Calculated properties

transition-state theory on optB88-vdW//r2SCAN+rVV10 gives the reaction Mo(cht)(CO)3 → Mo(cht)(CO)2* + CO (Mo(cht)(CO)3 = tricarbonyl(cycloheptatriene)molybdenum) on amorphous HfO2 with 6.7 OH per nm² (1.19 nm² cell, gas at 10 Pa) (remark: r2SCAN+rVV10 missed its lab check on sticking probabilities; one patch of a glass that a learned potential made; the saddle may be that of another motion) a log10 of the net rate per site in s⁻¹, ignoring competing reactions (150 °C) of -8.9, a log10 of the net rate per site in s⁻¹, ignoring competing reactions (250 °C) of -7.4, a log10 of the net rate per site in s⁻¹, ignoring competing reactions (350 °C) of -6.6 and a log10 of the net rate per site in s⁻¹, ignoring competing reactions (450 °C) of -6.0. transition-state theory on r2SCAN+rVV10 predicts that the reaction Co(iPr-amd)2 → C16H33CoN4* + H* (by C-H scission; Co(iPr-amd)2 = bis(N,N'-diisopropylacetamidinato)cobalt) on bare Ru(0001) (1.57 nm² cell, gas at 10 Pa) (remark: this method missed its lab check on sticking probabilities; assumes that the H is carried off; the adsorbed molecule has a nearly broken bond) has a log10 of the net rate per site in s⁻¹, ignoring competing reactions (150 °C) of 4.1, a log10 of the net rate per site in s⁻¹, ignoring competing reactions (250 °C) of 4.1, a log10 of the net rate per site in s⁻¹, ignoring competing reactions (350 °C) of 4.1 and a log10 of the net rate per site in s⁻¹, ignoring competing reactions (450 °C) of 4.0. transition-state theory on optB88-vdW//r2SCAN+rVV10 predicts that the reaction [C8H18O3P]* + MoCl5 → Cl* + [C8H18O3P]MoCl4* at a full inhibitor layer of octylphosphonic acid (bound by OctPO3H2 → PC8H18O3* + ½ H2; 5.4 per nm²), less one molecule per cell, on bare W(110) (1.48 nm² cell, gas at 10 Pa) (remark: not checked against measurements; from a constrained structure, not a true saddle; the adsorbed precursor is ionized, so this holds only at about one per cell; the product can fall back, so it assumes a further step that takes 1 s; the reference layer relaxed to a lower form; with estimated vibrations) has a log10 of the net rate per site in s⁻¹, ignoring competing reactions (250 °C) of 2.5, a log10 of the net rate per site in s⁻¹, ignoring competing reactions (400 °C) of 0.1 and a log10 of the net rate per site in s⁻¹, ignoring competing reactions (550 °C) of -2.4. transition-state theory on ωB97M-V//r2SCAN+rVV10 predicts that the reaction O-H* + HfCl4 → O-HfCl3* + HCl at a full inhibitor layer of (dimethylamino)dimethyl(octyl)silane (bound by SiMe2(nOct)(NMe2) + H* → SiC10H23* + C2H7N; 2.8 per nm²), less one molecule per cell, on amorphous SiO$_2$ surface with an OH density of 4.1 nm⁻² (10 Pa gas pressure, 1.45 nm² cell) (remark: not checked against measurements; an unconfirmed saddle; one patch of a glass that a learned potential made; the reference layer relaxed to a lower form; the separated products may be too high; the slab has a lower form; with estimated vibrations) has a log10 of the net rate per site in s⁻¹, ignoring competing reactions (150 °C) of 2.2, a log10 of the net rate per site in s⁻¹, ignoring competing reactions (250 °C) of 1.8 and a log10 of the net rate per site in s⁻¹, ignoring competing reactions (350 °C) of 1.4. transition-state theory on rev-vdW-DF2//r2SCAN+rVV10 predicts that the reaction [C6H5S]* + Ru(tmm)(CO)3 → [C6H5S]Ru(tmm)(CO)2* + CO (Ru(tmm)(CO)3 = tricarbonyl(trimethylenemethane)ruthenium) at a full inhibitor layer of benzenethiol (bound by PhSH → C6H5S* + ½ H2; 5.4 per nm²), less one molecule per cell, on clean Cu(111) surface (10 Pa gas pressure, 1.48 nm² cell) (remark: not checked against measurements; a lower path may exist; from a constrained structure, not a true saddle; the final products' energy is unknown; with estimated vibrations) has a log10 of the net rate per site in s⁻¹, ignoring competing reactions (150 °C) of -53.9, a log10 of the net rate per site in s⁻¹, ignoring competing reactions (250 °C) of -43.8 and a log10 of the net rate per site in s⁻¹, ignoring competing reactions (350 °C) of -36.9. transition-state theory on rev-vdW-DF2//r2SCAN+rVV10 predicts that the reaction TiBr4 → TiBr3* + Br* at a full inhibitor layer of aniline (bound by aniline → C6H6N* + ½ H2; 4.5 per nm²), less one molecule per cell, on bare TiN(100) surface (10 Pa gas pressure, 1.78 nm² cell) (remark: not checked against measurements; from a constrained structure, not a true saddle; the product can fall back, so it assumes a further step that takes 1 s; the top may be a constrained point on the way into the layer; with estimated vibrations) has a log10 of the net rate per site in s⁻¹, ignoring competing reactions (250 °C) of -8.9, a log10 of the net rate per site in s⁻¹, ignoring competing reactions (400 °C) of -9.9 and a log10 of the net rate per site in s⁻¹, ignoring competing reactions (550 °C) of -10.4.